MgRuIrGe (F-43m), (110) surface, 8.5 Å film / MS1 (remark: doubtful: it includes the strain energy of another functional's geometry) / E_surf 1.93 J m-2
GaInAuCa(100) surface (#12), film thickness 5.2 Å / BEEF-vdW (remark: doubtful: it includes the strain energy of another functional's geometry) / E_surf 0.71 J m-2